First-principles data

wurtzite SiC, hexagonal wurtzite as starting point by SCAN (remark: doubtful: it includes the strain energy of another functional's geometry) -> total-energy difference E − E_P3m1 -889.9 meV per atom